Al4P3As in Cm
functional: PBE+D3(BJ)
calculated lowest direct bandgap: 1.697 eV

D019 Mg3Sn
functional: MACE-MPA-0 (machine-learned potential)
lowest ω_opt(Γ) (< 0 if imaginary): 73.02 cm-1

Ni2GeSi in P2_1/m, No. 11
functional: PET-OMat-S (machine-learned potential)
cell volume per atom: 12.9 Å³ per atom

MnNi3O4 in P2/m, No. 10, Al-for-Mn substitution, 1 in 4
functional: PBEsol
cell parameter a: 2.970 angstrom
lattice parameter b: 5.852 angstrom
c lattice constant: 4.150 angstrom
⟨d_NN⟩ (dopant site, 6-fold coordination): 1.931 angstrom
atomic volume change ΔΩ/Ω_0: -0.760 %